DFT results

compound & symmetry & system & functional & result & experiment \\
\hline
MgCdZn2Te4 & Cm & - & DFT (r2SCAN) & computed band gap 1.79 eV & - \\
orthorhombic CrSi4W & Cmmm, #65 & (001) in-plane biaxial strain of +0.8% & BLYP & density of states within about 0.2 eV of the Fermi level 0.096 states/eV per atom & - \\
WO3 & Cmcm & -3% uniaxial strain along [100] & DFT (PBE) & lattice constant a 5.353 Å; lattice constant b 5.633 Å; lattice constant c 7.526 Å; density 6.785 g/cm³; longest distance from O to its first shell of neighbours 1.907 Å; mean transverse strain 0.934 % & unstrained WO3 (P21/c): density = 7.16 g/cm³ (specific gravity) \\
orthorhombic Ni2PdPt3Si3 & Amm2, #38 & - & MACE-MPA-0 (machine-learned potential) & volume 13.8 Å³ per atom & - \\